DFT results

Q: What does r²SCAN give for tetragonal La3Cu2Zn [P4/mmm]?
A: The mean Bader basin volume (La) is 24.6 Å³, the mean Bader basin volume (Cu) is 24.9 Å³ and the mean Bader basin volume (Zn) is 26.3 Å³.

Task: estimate the r²SCAN result for CePt3B [P4mm].
Answer: mean Bader basin volume (Ce) 17.5 Å³, mean Bader basin volume (Pt) 19.2 Å³ and mean Bader basin volume (B) 6.9 Å³